crystal; symmetry; system; method; ⁶⁹Ga quadrupole coupling constant [MHz]; site spin magnetisation (Voronoi-cell integration) [electrons]
wurtzite GaN; P63mc; Sr on Ga's site, charge 0, spin 1/2, about Cs symmetry, nucleus: Ga with 4 N at 1.92 to 1.96 Å, 1.96 Å from the atom with the most spin, mean of 2 alike; DD-PBE0 on HSE06 geometries; 21.1; -0.007